Computed values

[CHGNet 0.3.0 (machine-learned potential)] CoNi₅O₈ (F4̄3m, no. 216), biaxial ε_∥ = -2%, (111) plane: ΔE vs. the undeformed cell = 3.274 meV/atom, half-trace of the in-plane stress tensor (compression negative) = -2.936 GPa
[PET-OMat-S (machine-learned potential)] ordered Ba₀.₂Ca₀.₈Te₀.₆Se₀.₄ (Cm, no. 8), biaxial ε_∥ = +2.4%, (010) plane: ΔE vs. the undeformed cell = 7.982 meV/atom, half-trace of the in-plane stress tensor (compression negative) = 1.605 GPa
[GFN1-xTB (tight binding)] VPd₇ (I4/mmm, no. 139), +3% biaxial strain in (110), no Poisson relaxation: ΔE vs. the undeformed cell = 26.37 meV/atom, half-trace of the in-plane stress tensor (compression negative) = 8.111 GPa
[PET-OMat-S (machine-learned potential)] MnV₅B₈ (C2, no. 5), -1.5% biaxial strain in (100), no Poisson relaxation: ΔE vs. the undeformed cell = 8.783 meV/atom, half-trace of the in-plane stress tensor (compression negative) = -11.49 GPa
[PBEsol] TiAu₄ (I4/m, no. 87), biaxial ε_∥ = +2%, (001) plane: ΔE vs. the undeformed cell = 4.255 meV/atom, half-trace of the in-plane stress tensor (compression negative) = 2.030 GPa
[r2SCAN] Co₂RhNi₂Al₅ (Amm2, no. 38), biaxial ε_∥ = +1%, (010) plane: ΔE vs. the undeformed cell = 2.917 meV/atom, half-trace of the in-plane stress tensor (compression negative) = 3.813 GPa
[PET-OMAD-S (machine-learned potential)] ordered Si₀.₃Ge₀.₇ (I4̄m2, no. 119), +0.8% strain applied along the [100] axis: ΔE vs. the undeformed cell = 0.469 meV/atom, stress along the uniaxial loading direction (positive for tension) = 0.866 GPa
[PET-OMAD-S (machine-learned potential)] Ta₂Cr₃C₂N₃ (P3m1, no. 156), -2.25% biaxial strain in (0001), no Poisson relaxation: ΔE vs. the undeformed cell = 22.97 meV/atom, half-trace of the in-plane stress tensor (compression negative) = -18.72 GPa
[rigid-ion Morse (force field)] hexagonal gadolinium sesquioxide, [112̄0]–[11̄00] shear strain: +3.6%: ΔE vs. the undeformed cell = 1.390 meV/atom, shear stress τ = 0.832 GPa
[r2SCAN+D3(BJ)] TiS3 (P21/m), +1.5% shear strain between [010] and [001]: ΔE vs. the undeformed cell = 0.305 meV/atom, shear stress τ = 0.349 GPa
[BLYP] CdSn₅Te₆ (C2/m, no. 12), biaxial ε_∥ = +2%, (001) plane: ΔE vs. the undeformed cell = 4.670 meV/atom, half-trace of the in-plane stress tensor (compression negative) = 1.025 GPa
[PET-OMat-S (machine-learned potential)] CaPdGa (P2₁/c, no. 14), biaxial ε_∥ = +1%, (100) plane: ΔE vs. the undeformed cell = 0.907 meV/atom, half-trace of the in-plane stress tensor (compression negative) = 0.646 GPa